[r2SCAN+rVV10] Nd2MgSnO6 (P2_1/c): degree of elongation of the equilibrium particle shape = 1.02, particle flatness (Wulff model) = 1.034, fraction of the Wulff shape covered by the predominant {hkl} family = 29 %, ⟨γ⟩_Wulff = 1.69 J m-2, E_f of a 5 nm nanoparticle = -2.940 eV/atom, equilibrium morphology sphericity = 0.94
[r²SCAN] (102) Ca3PdCu surface (P2_1/m): surface energy per unit area = 0.66 J m-2
[LDA] Hf15TaC8N8 (P1): G-modulus = 204 GPa, elastic modulus (E) = 495 GPa
[r²SCAN] (001) YPt5Si surface (P4/mmm): work function φ = 5.16 eV
[r²SCAN] (10-2) Al2Te4O11 surface (P2_1/c): electron affinity (semilocal DFT) = 2.42 eV, E_vac − E_VBM (semilocal DFT) = 5.70 eV
[r²SCAN] Tb4Pt3Zn (Pmm2): cell volume per atom = 22.4 Å3/atom
[HSE06] beta-TeO3: static εr = 11.9
[the study of adsorption in BEEF-vdW (on RPBE's structures)] (100) Zr4CoCu surface (P4/mcc): Bayesian error estimate σ for the adsorption energy of hydrogen (BEEF-vdW) = 0.09 eV